amorphous SiO2 with 4.1 OH per nm², etch step (*O)2SiF2 + HCl(g) → (*O)SiClF2 + *OH (HCl breaking the Si-O back bond; once the site has reacted with 1 HF), at a site where one Si atom starts bonded to F at 1.57, F at 1.58, O at 1.59, O at 1.61 Å, 1.45 nm² cell by HSE06-D3(BJ)//r2SCAN+rVV10 (remark: not checked against measurements; one patch of a glass that a learned potential made; one site of one small amorphous model; the surface is metastable, as it has a lower form) => E$_{ads}$ of the reactant prior to reaction (more negative = stronger binding) -0.45 eV, product energy with respect to the separated reactants -0.03 eV, reaction energy from the separated reactants to the product, at the best site found -0.11 eV
otherwise H-covered Si(001)-2×1, reaction SbH3(g) → SbH2* + H* (dissociative adsorption) at the two atoms of one dimer (bare Si and bare Si), 2.36 nm² cell by HSE06-D3(BJ)//r2SCAN+rVV10 (remark: not checked against measurements) => adsorption energy before reaction, E(adsorbed) − E(separated) -1.00 eV, E$_{rxn}$ (product vs. separated reactants) -2.91 eV